{"formula": "intermetallic TiMoAl6", "sg": "C2/m, monoclinic", "xc": "GGA-PBE", "D(E) averaged from about 0.2 eV below to about 0.2 eV above E_F [states/eV per atom]": 0.260}
{"formula": "ordered Hf0.5Zr0.5N", "sg": "P-6m2, hexagonal", "case": "(11-20) surface, 6.3 Å film", "xc": "GGA-PBE", "D(E) averaged from about 0.2 eV below to about 0.2 eV above E_F [states/eV per atom]": 0.554}
{"formula": "gold copper antimonide AuCuSb2", "case": "slab model of the (10-10) surface, about 11 Å thick, with In for the outermost Sb", "xc": "PBE+D3", "remark": "doubtful", "D(E) averaged from about 0.2 eV below to about 0.2 eV above E_F [states/eV per atom]": 0.394}
{"formula": "TiVP2Te6", "sg": "C2", "case": "sheet, 1 layer", "xc": "r²SCAN+rVV10", "D(E) averaged from about 0.2 eV below to about 0.2 eV above E_F [states/eV per atom]": 0.273, "degree of spin polarisation around E_F [%]": -12.43, "largest single-site spin moment (m_max) [μ_B]": 2.340}
{"formula": "intermetallic TiW2", "sg": "Cmmm, orthorhombic", "case": "(010) surface, 6.7 Å film", "xc": "r²SCAN", "D(E) averaged from about 0.2 eV below to about 0.2 eV above E_F [states/eV per atom]": 1.093}
{"formula": "ordered PtS0.5Se1.5", "sg": "Pm, monoclinic", "xc": "optB88-vdW", "D(E) averaged from about 0.2 eV below to about 0.2 eV above E_F [states/eV per atom]": 0.113}
{"formula": "ordered PtGe0.5Si0.5", "sg": "Pmma, orthorhombic", "case": "(100) surface, 9.8 Å film", "xc": "GGA-PBEsol", "D(E) averaged from about 0.2 eV below to about 0.2 eV above E_F [states/eV per atom]": 0.200}
{"formula": "TaNbN2", "sg": "P-6m2", "xc": "LDA", "D(E) averaged from about 0.2 eV below to about 0.2 eV above E_F [states/eV per atom]": 0.199, "average Fermi velocity [10⁵ m/s]": 4.308}
{"formula": "titanium molybdenum sulfide TiMoS4", "sg": "Cm, monoclinic", "xc": "PBE+D3(BJ)", "D(E) averaged from about 0.2 eV below to about 0.2 eV above E_F [states/eV per atom]": 0.574}
{"formula": "SrNi2As2", "case": "(101) film, about 8 Å thick (on the ordered crystal's own axes), with Sb for the outermost As", "xc": "LDA", "D(E) averaged from about 0.2 eV below to about 0.2 eV above E_F [states/eV per atom]": 0.755}
{"formula": "L11 NiCu", "sg": "R-3m", "case": "(10-10) surface, 5.7 Å film", "xc": "GGA-PBEsol", "D(E) averaged from about 0.2 eV below to about 0.2 eV above E_F [states/eV per atom]": 1.177, "largest single-site spin moment (m_max) [μ_B]": 0.572}
{"formula": "orthorhombic zirconium ruthenium phosphide", "case": "(001) surface, 7.3 Å film", "xc": "GGA-PBE", "D(E) averaged from about 0.2 eV below to about 0.2 eV above E_F [states/eV per atom]": 0.860}
{"formula": "L12 TiZn3", "sg": "Pm-3m, cubic", "case": "(111) surface, 4.5 Å film", "xc": "GGA-PBEsol", "remark": "doubtful", "D(E) averaged from about 0.2 eV below to about 0.2 eV above E_F [states/eV per atom]": 0.654}
{"formula": "hafnium titanium selenide Hf2TiSe6", "sg": "R-3, rhombohedral", "case": "2D form, 2 layers", "xc": "GGA-PBE", "remark": "doubtful", "D(E) averaged from about 0.2 eV below to about 0.2 eV above E_F [states/eV per atom]": 0.095}
{"formula": "ordered W0.2Mo0.8", "sg": "Fmmm, orthorhombic", "case": "(010) surface, 8.8 Å film", "xc": "LDA", "D(E) averaged from about 0.2 eV below to about 0.2 eV above E_F [states/eV per atom]": 0.911}
{"formula": "rutile-type iridium oxide", "xc": "LDA", "D(E) averaged from about 0.2 eV below to about 0.2 eV above E_F [states/eV per atom]": 0.446}
{"formula": "intermetallic Fe3Ga", "case": "slab model of the (111) surface, about 8 Å thick, with Mn for the outermost Fe", "xc": "GGA-PBE", "D(E) averaged from about 0.2 eV below to about 0.2 eV above E_F [states/eV per atom]": 1.030, "degree of spin polarisation around E_F [%]": -42.55, "largest single-site spin moment (m_max) [μ_B]": 3.221}
{"formula": "zirconium copper silicide ZrCuSi2", "sg": "P4/nmm, tetragonal", "xc": "r²SCAN", "D(E) averaged from about 0.2 eV below to about 0.2 eV above E_F [states/eV per atom]": 0.406}
{"formula": "manganese niobium carbide MnNbC2", "sg": "P6_3/mmc, hexagonal", "case": "(10-10) surface, 12.2 Å film", "xc": "GGA-PBEsol", "remark": "doubtful", "D(E) averaged from about 0.2 eV below to about 0.2 eV above E_F [states/eV per atom]": 0.548}
{"formula": "CuAu-type MgIn", "xc": "GGA-PBE", "D(E) averaged from about 0.2 eV below to about 0.2 eV above E_F [states/eV per atom]": 0.405, "average Fermi velocity [10⁵ m/s]": 12.55}
{"formula": "titanium molybdenum nitride TiMoN2", "sg": "P-3m1, trigonal", "xc": "LDA", "D(E) averaged from about 0.2 eV below to about 0.2 eV above E_F [states/eV per atom]": 0.266, "average Fermi velocity [10⁵ m/s]": 3.712}
{"formula": "CoPtGeSi", "sg": "P2_1, monoclinic", "case": "(001) surface, 11.0 Å film", "xc": "GGA-PBE", "D(E) averaged from about 0.2 eV below to about 0.2 eV above E_F [states/eV per atom]": 0.469}
{"formula": "diniobium carbide", "case": "slab model of the (10-10) surface, about 11 Å thick, with Ti for the outermost Nb", "xc": "LDA", "D(E) averaged from about 0.2 eV below to about 0.2 eV above E_F [states/eV per atom]": 0.828, "degree of spin polarisation around E_F [%]": 26.50, "largest single-site spin moment (m_max) [μ_B]": 0.281}
{"formula": "intermetallic TaWMo", "sg": "P3m1, trigonal", "xc": "GGA-PBE", "D(E) averaged from about 0.2 eV below to about 0.2 eV above E_F [states/eV per atom]": 0.477, "average Fermi velocity [10⁵ m/s]": 7.135}
{"formula": "δ-hafnium nitride", "xc": "r²SCAN", "D(E) averaged from about 0.2 eV below to about 0.2 eV above E_F [states/eV per atom]": 0.302, "average Fermi velocity [10⁵ m/s]": 10.99}
{"formula": "Ni3Ga2Sb2", "sg": "C2/m", "case": "(001) surface, 5.1 Å film", "xc": "LDA", "D(E) averaged from about 0.2 eV below to about 0.2 eV above E_F [states/eV per atom]": 0.833}
{"formula": "intermetallic Ti2CuAl", "sg": "Pmmm, orthorhombic", "case": "(110) surface, 9.3 Å film", "xc": "GGA-PBE", "D(E) averaged from about 0.2 eV below to about 0.2 eV above E_F [states/eV per atom]": 1.175}
{"formula": "TaAsCl", "sg": "R3m, rhombohedral", "case": "2D form, 3 layers", "xc": "r²SCAN", "D(E) averaged from about 0.2 eV below to about 0.2 eV above E_F [states/eV per atom]": 0.456}
{"formula": "intermetallic InAl6", "sg": "C2/m, monoclinic", "case": "(100) surface, 9.4 Å film", "xc": "GGA-PBE", "D(E) averaged from about 0.2 eV below to about 0.2 eV above E_F [states/eV per atom]": 0.512}
{"formula": "Fe", "sg": "Fm-3m", "xc": "LDA", "remark": "doubtful", "D(E) averaged from about 0.2 eV below to about 0.2 eV above E_F [states/eV per atom]": 1.630, "average Fermi velocity [10⁵ m/s]": 3.774}
{"formula": "intermetallic AuSn4", "case": "slab model of the (001) surface, about 10 Å thick, with Pd for the outermost Sn", "xc": "GGA-PBEsol", "remark": "doubtful", "D(E) averaged from about 0.2 eV below to about 0.2 eV above E_F [states/eV per atom]": 0.549}
{"formula": "intermetallic Fe3Sn", "case": "slab model of the (0001) surface, about 8 Å thick", "xc": "GGA-PBEsol", "D(E) averaged from about 0.2 eV below to about 0.2 eV above E_F [states/eV per atom]": 0.747, "degree of spin polarisation around E_F [%]": -29.54, "largest single-site spin moment (m_max) [μ_B]": 2.368}